Relaxed structures from a DFT study of the C vacancy at the C core of the 90° Shockley partial in SiC (F-43m)

They can include metastable forms and reference structures, such as a clean host or a free molecule. Learned potentials proposed many of the starting structures, and made any amorphous part.

The defect in the dipole's cell (C287Si288), relaxed in r2SCAN:
575
Lattice="15.0888 -15.1411 0.0158 16.9147 15.1411 -0.0209 0 0 12.3218" pbc="T T T"
C 15.708 -12.926 0.027
Si 17.457 -12.287 0.021
C 12.054 -10.415 0.026
C 17.394 -10.399 0.011
Si 13.836 -9.778 0.019
C 8.445 -7.888 0.025
C 13.823 -7.883 0.011
Si 15.608 -7.254 0.005
Si 10.242 -7.242 0.011
Si 6.601 -4.698 0.018
C 27.804 -2.874 0.041
C 6.524 -2.806 0.012
Si 2.87 -2.197 0.022
Si 24.422 -2.231 0
C 2.611 -0.31 0.045
C 29.293 -0.328 0.031
Si 0.805 0.322 0.025
Si 6.051 0.36 0.023
C 27.262 2.172 0.038
Si 29.041 2.828 0.019
C 18.156 4.732 -0.007
C 23.56 4.658 0.034
C 12.866 4.771 -0.005
Si 19.954 5.349 0.001
Si 25.356 5.322 0.018
Si 14.629 5.384 -0.006
C 19.968 7.248 0.003
C 14.633 7.263 0
Si 11.096 7.869 0.005
Si 16.398 7.892 -0.002
Si 21.758 7.88 0.011
C 11.064 9.739 0.023
C 16.358 9.779 0.001
C 21.731 9.784 0.003
Si 12.807 10.386 0.014
Si 18.124 10.409 0
C 18.024 12.298 0
Si 14.441 12.924 0.012
Si 27.451 0.278 0.055
Si 10.917 0.503 0.133
Si 23.558 2.721 0.065
Si 8.816 0.506 1.165
C 20.032 -10.367 1.529
C 16.493 -7.883 1.545
C 21.776 -7.879 1.526
Si 18.263 -7.251 1.538
Si 23.544 -7.282 1.532
C 18.295 -5.369 1.533
C 23.531 -5.429 1.53
C 12.97 -5.348 1.547
Si 20.071 -4.756 1.528
Si 9.368 -4.661 1.512
Si 14.776 -4.726 1.542
C 20.167 -2.871 1.518
C 14.886 -2.833 1.54
C 9.411 -2.732 1.45
Si 21.953 -2.285 1.519
Si 16.707 -2.202 1.526
Si 11.341 -2.149 1.524
C 22.363 -0.414 1.45
C 16.959 -0.316 1.513
Si 13.506 0.332 1.55
Si 18.796 0.308 1.479
C 3.261 2.228 1.543
C 13.65 2.225 1.531
C 18.973 2.197 1.515
C 8.451 2.32 1.464
Si 20.81 2.794 1.52
Si 4.983 2.903 1.52
Si 15.428 2.854 1.529
Si 10.202 2.951 1.518
C 15.496 4.742 1.532
C 20.854 4.7 1.536
C 10.22 4.801 1.528
Si 6.698 5.403 1.501
Si 11.987 5.392 1.533
Si 17.276 5.37 1.533
C 11.983 7.259 1.54
C 17.29 7.261 1.538
Si 13.743 7.886 1.538
Si 19.071 7.889 1.54
C 13.704 9.764 1.544
C 19.039 9.786 1.541
Si 15.455 10.404 1.541
Si 20.82 10.428 1.542
C 15.359 12.289 1.54
Si 17.101 12.933 1.538
C 16.883 14.824 1.538
C 13.054 -12.928 1.574
Si 14.816 -12.293 1.568
C 14.741 -10.403 1.559
Si 11.141 -9.796 1.567
Si 16.508 -9.771 1.552
C 11.135 -7.881 1.556
Si 7.547 -7.235 1.566
Si 12.933 -7.249 1.552
C 7.551 -5.3 1.553
Si 25.258 -4.767 1.568
C 25.19 -2.862 1.613
C 3.823 -2.816 1.565
Si 26.908 -2.224 1.589
Si 5.609 -2.146 1.575
C 26.564 -0.375 1.601
C 5.336 -0.259 1.62
C 11.761 -0.296 1.584
Si 3.479 0.342 1.575
Si 30.168 0.319 1.551
C 24.456 2.066 1.631
Si 26.306 2.746 1.582
C 26.257 4.676 1.559
Si 22.664 5.313 1.567
C 22.672 7.241 1.553
Si 24.261 0.164 1.909
C 9.094 -0.275 2.893
Si 8.602 -2.103 3.023
C 19.611 -0.337 3.021
Si 21.442 0.255 2.967
Si 7.58 2.948 3.013
C 7.581 4.804 3.036
C 15.716 -12.925 3.107
Si 17.466 -12.287 3.103
C 12.063 -10.408 3.106
C 17.397 -10.402 3.091
Si 13.842 -9.774 3.098
Si 19.151 -9.761 3.08
C 8.445 -7.884 3.105
C 13.829 -7.88 3.091
C 19.133 -7.888 3.077
Si 15.612 -7.252 3.085
Si 20.896 -7.274 3.07
Si 10.24 -7.228 3.092
C 15.65 -5.362 3.079
C 20.905 -5.417 3.07
C 10.259 -5.3 3.075
Si 22.668 -4.845 3.075
Si 12.083 -4.701 3.087
Si 17.437 -4.732 3.072
Si 6.653 -4.64 3.099
C 22.682 -3.021 3.07
C 27.828 -2.878 3.1
C 12.168 -2.802 3.092
C 17.548 -2.844 3.065
C 6.645 -2.671 3.098
Si 2.864 -2.199 3.099
Si 14.029 -2.187 3.081
Si 19.345 -2.223 3.053
C 2.623 -0.308 3.1
C 14.306 -0.303 3.1
C 29.33 -0.322 3.08
Si 0.822 0.323 3.091
Si 10.868 0.35 3.086
Si 16.117 0.327 3.068
Si 27.49 0.297 3.074
C 21.689 2.145 3.072
C 11.017 2.241 3.053
C 16.291 2.215 3.065
C 27.274 2.191 3.112
C 5.824 2.351 3.072
Si 18.094 2.841 3.057
Si 29.051 2.837 3.094
Si 12.791 2.861 3.066
C 12.846 4.743 3.07
C 18.162 4.735 3.069
C 23.564 4.656 3.122
Si 25.362 5.328 3.1
Si 9.343 5.406 3.062
Si 14.618 5.37 3.071
Si 19.961 5.354 3.075
C 9.335 7.263 3.065
C 14.625 7.252 3.075
C 19.978 7.261 3.079
Si 11.096 7.878 3.073
Si 16.394 7.886 3.077
Si 21.774 7.899 3.087
C 11.068 9.748 3.081
C 16.355 9.774 3.079
C 21.763 9.825 3.081
Si 12.815 10.386 3.081
Si 18.121 10.407 3.08
C 18.021 12.297 3.077
Si 14.459 12.929 3.076
Si 24.354 -2.333 3.249
Si 6.013 0.499 3.221
Si 23.562 2.718 3.171
C 23.894 -0.522 3.772
Si 8.107 0.51 4.252
C 22.343 -0.5 4.389
C 8.44 2.32 4.548
Si 14.816 -12.296 4.649
C 14.74 -10.405 4.64
C 20.03 -10.365 4.63
Si 11.156 -9.774 4.645
Si 16.508 -9.772 4.632
C 11.143 -7.868 4.632
C 16.491 -7.885 4.626
C 21.778 -7.881 4.611
Si 18.261 -7.254 4.617
Si 23.546 -7.282 4.623
Si 7.546 -7.234 4.644
Si 12.938 -7.244 4.629
C 18.289 -5.374 4.614
C 23.545 -5.429 4.625
C 7.55 -5.302 4.639
C 12.974 -5.348 4.622
Si 20.063 -4.766 4.608
Si 9.365 -4.662 4.627
Si 14.778 -4.726 4.618
C 20.142 -2.891 4.601
C 3.805 -2.835 4.634
C 14.891 -2.837 4.613
C 9.404 -2.733 4.621
Si 21.914 -2.326 4.589
Si 26.969 -2.26 4.645
Si 11.298 -2.151 4.647
Si 16.706 -2.202 4.603
Si 5.574 -2.147 4.636
C 26.777 -0.369 4.617
C 16.958 -0.316 4.597
Si 13.443 0.344 4.636
Si 18.77 0.314 4.567
Si 30.182 0.316 4.622
C 3.254 2.228 4.633
C 13.639 2.227 4.609
C 18.961 2.203 4.596
Si 20.79 2.812 4.598
Si 4.979 2.908 4.624
Si 10.195 2.904 4.591
Si 15.426 2.851 4.604
C 15.493 4.739 4.61
C 20.847 4.713 4.616
C 26.286 4.718 4.641
C 10.215 4.771 4.597
Si 22.657 5.327 4.643
Si 6.699 5.399 4.588
Si 11.981 5.382 4.609
Si 17.276 5.366 4.61
C 22.669 7.249 4.63
C 11.979 7.253 4.612
C 17.288 7.257 4.616
Si 13.742 7.878 4.615
Si 19.07 7.885 4.619
C 13.706 9.754 4.617
C 19.034 9.779 4.619
Si 15.456 10.401 4.619
Si 20.814 10.418 4.62
C 15.364 12.289 4.617
Si 17.108 12.933 4.619
C 16.905 14.825 4.617
C 13.05 -12.931 4.657
Si 25.299 -4.818 4.66
C 25.287 -2.971 4.71
C 5.162 -0.284 4.689
C 11.581 -0.266 4.688
Si 3.417 0.333 4.66
C 24.577 2.135 4.745
Si 26.356 2.817 4.665
Si 25.031 0.257 4.983
C 7.825 -0.285 5.964
Si 21.509 0.261 6.011
C 17.538 -2.844 6.145
Si 19.335 -2.221 6.129
Si 8.319 -2.139 6.096
C 19.634 -0.338 6.075
Si 16.104 0.325 6.132
Si 27.58 0.266 6.148
C 16.284 2.214 6.144
C 21.695 2.158 6.119
C 5.875 2.254 6.149
C 11.073 2.349 6.146
Si 18.086 2.841 6.138
Si 7.589 2.932 6.101
Si 12.826 2.904 6.149
C 7.579 4.787 6.122
Si 9.344 5.385 6.137
C 9.339 7.239 6.142
C 15.712 -12.927 6.193
Si 17.46 -12.286 6.185
C 12.057 -10.412 6.187
C 17.396 -10.398 6.174
Si 13.839 -9.776 6.181
Si 19.148 -9.745 6.163
C 8.444 -7.881 6.187
C 13.824 -7.881 6.172
C 19.136 -7.871 6.158
Si 15.609 -7.253 6.166
Si 20.905 -7.257 6.151
Si 10.242 -7.239 6.172
C 15.644 -5.362 6.161
C 20.926 -5.384 6.151
C 10.273 -5.326 6.155
Si 22.699 -4.791 6.162
Si 6.6 -4.697 6.179
Si 12.091 -4.713 6.162
Si 17.431 -4.734 6.153
C 22.755 -2.906 6.157
C 27.845 -2.913 6.179
C 6.524 -2.806 6.174
C 12.197 -2.821 6.157
Si 2.872 -2.198 6.185
Si 14.037 -2.194 6.153
C 2.618 -0.311 6.212
C 14.302 -0.31 6.152
C 29.371 -0.336 6.171
Si 0.815 0.321 6.195
Si 6.05 0.359 6.185
C 27.275 2.161 6.202
Si 23.55 2.756 6.218
Si 29.049 2.833 6.183
C 18.156 4.733 6.151
C 23.553 4.68 6.189
C 12.865 4.772 6.151
Si 25.355 5.332 6.178
Si 14.628 5.383 6.152
Si 19.954 5.35 6.157
C 19.968 7.249 6.162
C 14.631 7.262 6.157
Si 11.102 7.852 6.161
Si 16.398 7.89 6.158
Si 21.758 7.88 6.17
C 11.08 9.712 6.182
C 16.357 9.777 6.161
C 21.731 9.784 6.163
Si 12.824 10.359 6.162
Si 18.124 10.408 6.161
C 18.026 12.297 6.162
Si 14.471 12.911 6.164
Si 24.525 -2.327 6.298
Si 10.918 0.503 6.293
C 25.065 -0.51 6.766
Si 8.817 0.504 7.326
C 26.578 -0.498 7.53
C 9.411 -2.733 7.612
C 22.149 -0.385 7.599
Si 18.761 0.31 7.636
C 8.451 2.317 7.625
C 13.051 -12.936 7.739
Si 14.813 -12.297 7.732
C 14.737 -10.407 7.721
C 20.03 -10.371 7.691
Si 11.13 -9.805 7.727
Si 16.505 -9.773 7.713
C 11.13 -7.887 7.716
C 16.489 -7.886 7.706
C 21.773 -7.888 7.688
Si 12.929 -7.254 7.713
Si 18.259 -7.254 7.699
Si 23.544 -7.302 7.694
Si 7.546 -7.235 7.729
C 23.539 -5.457 7.695
C 12.965 -5.352 7.708
C 18.288 -5.372 7.693
C 7.55 -5.3 7.715
Si 20.061 -4.758 7.688
Si 9.368 -4.662 7.674
Si 14.77 -4.729 7.701
C 20.14 -2.873 7.674
C 3.822 -2.817 7.729
C 14.878 -2.835 7.699
Si 21.912 -2.277 7.675
Si 26.96 -2.333 7.723
Si 16.694 -2.204 7.684
Si 5.608 -2.147 7.738
Si 11.341 -2.15 7.685
C 11.763 -0.297 7.745
C 16.939 -0.317 7.671
Si 3.478 0.34 7.741
Si 13.508 0.332 7.71
Si 30.165 0.312 7.719
C 3.261 2.226 7.707
C 13.651 2.225 7.691
C 18.963 2.198 7.673
Si 26.266 2.722 7.735
Si 20.795 2.802 7.677
Si 4.983 2.9 7.682
Si 10.202 2.947 7.679
Si 15.43 2.852 7.69
C 15.495 4.741 7.694
C 20.849 4.705 7.697
C 26.243 4.662 7.715
C 10.22 4.795 7.689
Si 22.657 5.319 7.73
Si 6.696 5.397 7.663
Si 11.988 5.383 7.693
Si 17.277 5.368 7.694
C 11.986 7.245 7.702
C 22.669 7.245 7.715
C 17.288 7.26 7.7
Si 13.744 7.877 7.701
Si 19.071 7.888 7.702
C 13.707 9.754 7.708
C 19.037 9.784 7.704
Si 15.457 10.398 7.704
Si 20.819 10.426 7.704
C 15.364 12.283 7.706
Si 17.104 12.93 7.704
C 16.881 14.821 7.71
Si 25.288 -4.853 7.757
C 25.263 -3.017 7.829
C 5.335 -0.26 7.783
C 24.379 2.1 7.808
Si 23.897 0.226 7.973
C 9.095 -0.277 9.054
Si 21.329 0.262 9.136
Si 19.147 -9.766 9.241
C 19.127 -7.894 9.237
Si 15.605 -7.259 9.245
Si 20.89 -7.282 9.229
C 15.642 -5.368 9.239
C 20.894 -5.427 9.226
C 10.257 -5.305 9.236
Si 22.658 -4.862 9.223
Si 12.081 -4.704 9.248
Si 17.426 -4.738 9.232
C 22.659 -3.042 9.202
C 17.528 -2.85 9.224
Si 14.027 -2.189 9.244
Si 19.314 -2.227 9.211
Si 8.602 -2.104 9.185
C 19.542 -0.339 9.193
C 29.249 -0.336 9.22
Si 10.869 0.348 9.248
Si 16.115 0.324 9.237
Si 27.364 0.256 9.196
C 21.652 2.146 9.239
C 11.018 2.239 9.215
C 16.29 2.213 9.229
C 5.824 2.348 9.233
Si 18.093 2.838 9.224
Si 29.024 2.813 9.249
Si 7.579 2.944 9.174
Si 12.792 2.858 9.228
C 12.846 4.74 9.234
C 18.162 4.733 9.233
C 7.579 4.798 9.197
Si 9.342 5.396 9.224
Si 14.618 5.368 9.235
Si 19.96 5.352 9.24
C 9.336 7.248 9.228
C 14.624 7.252 9.242
C 19.978 7.259 9.242
Si 11.103 7.846 9.247
Si 16.393 7.885 9.241
C 16.353 9.773 9.246
C 21.762 9.823 9.244
Si 18.119 10.406 9.244
C 18.018 12.295 9.244
Si 14.452 12.918 9.24
C 15.712 -12.928 9.271
Si 17.463 -12.29 9.265
C 12.045 -10.428 9.265
C 17.393 -10.406 9.253
Si 13.83 -9.786 9.259
C 8.442 -7.892 9.267
C 13.82 -7.89 9.251
Si 10.235 -7.235 9.253
Si 6.652 -4.641 9.262
C 27.835 -2.899 9.276
C 12.167 -2.804 9.254
C 6.645 -2.672 9.26
Si 24.341 -2.375 9.342
Si 2.861 -2.201 9.264
C 2.616 -0.309 9.267
C 14.305 -0.305 9.265
Si 0.81 0.321 9.262
C 27.231 2.151 9.258
Si 23.522 2.728 9.342
C 23.547 4.661 9.295
Si 25.35 5.316 9.261
Si 21.773 7.898 9.251
C 11.084 9.696 9.268
Si 12.817 10.362 9.254
Si 6.014 0.497 9.384
C 23.816 -0.548 9.733
Si 8.109 0.509 10.414
C 22.306 -0.525 10.491
C 20.118 -2.901 10.748
Si 21.882 -2.346 10.715
C 8.44 2.319 10.709
Si 6.697 5.396 10.748
C 13.031 -12.939 10.812
Si 14.804 -12.304 10.807
C 14.731 -10.412 10.8
C 20.028 -10.367 10.79
Si 11.142 -9.794 10.805
Si 16.501 -9.778 10.793
C 11.136 -7.882 10.792
C 16.485 -7.891 10.786
C 21.774 -7.886 10.77
Si 12.932 -7.252 10.79
Si 18.254 -7.26 10.777
Si 23.542 -7.29 10.78
Si 7.545 -7.238 10.806
C 12.97 -5.354 10.783
C 18.28 -5.381 10.772
C 23.534 -5.438 10.777
C 7.55 -5.305 10.8
Si 20.051 -4.775 10.762
Si 25.284 -4.827 10.813
Si 9.365 -4.665 10.788
Si 14.775 -4.73 10.78
C 25.255 -2.977 10.831
C 3.805 -2.835 10.796
C 14.888 -2.84 10.778
C 9.404 -2.735 10.782
Si 26.939 -2.273 10.807
Si 11.298 -2.152 10.81
Si 16.703 -2.205 10.771
Si 5.573 -2.148 10.797
C 26.673 -0.391 10.807
C 16.956 -0.319 10.774
Si 3.417 0.332 10.821
Si 13.443 0.343 10.801
Si 18.767 0.31 10.755
Si 30.111 0.309 10.786
C 3.254 2.226 10.793
C 13.639 2.226 10.773
C 18.957 2.2 10.769
Si 15.427 2.849 10.768
Si 20.784 2.806 10.775
Si 26.32 2.767 10.827
Si 4.979 2.906 10.785
Si 10.196 2.903 10.753
C 15.493 4.738 10.774
C 20.845 4.709 10.786
C 26.267 4.685 10.798
C 10.215 4.769 10.761
Si 22.653 5.325 10.815
Si 11.982 5.377 10.778
Si 17.276 5.365 10.774
C 11.981 7.244 10.789
C 22.667 7.247 10.797
C 17.288 7.256 10.779
Si 13.74 7.879 10.785
Si 19.07 7.883 10.783
C 13.701 9.759 10.796
C 19.034 9.778 10.782
Si 15.452 10.404 10.787
Si 20.814 10.417 10.783
C 15.351 12.294 10.789
Si 17.096 12.933 10.784
C 16.863 14.825 10.778
C 5.162 -0.285 10.851
C 11.581 -0.267 10.851
C 24.533 2.061 10.913
Si 24.857 0.091 11.061
C 7.826 -0.285 12.125
Si 21.599 0.235 12.188
Si 19.146 -9.746 12.322
C 19.133 -7.874 12.318
Si 20.901 -7.261 12.31
C 15.646 -5.363 12.322
C 20.916 -5.391 12.306
C 10.273 -5.329 12.316
Si 22.683 -4.797 12.308
Si 12.091 -4.714 12.324
Si 17.434 -4.735 12.315
C 22.71 -2.927 12.281
C 12.198 -2.822 12.319
C 17.547 -2.845 12.31
Si 14.038 -2.195 12.318
Si 19.35 -2.225 12.295
Si 8.32 -2.139 12.257
C 14.303 -0.311 12.318
C 19.685 -0.346 12.252
Si 16.106 0.324 12.303
C 21.709 2.138 12.291
C 16.284 2.214 12.309
C 5.875 2.255 12.309
C 11.074 2.349 12.308
Si 18.087 2.841 12.306
Si 7.589 2.934 12.261
Si 12.826 2.904 12.313
C 7.579 4.79 12.283
Si 9.344 5.391 12.299
C 9.336 7.247 12.304
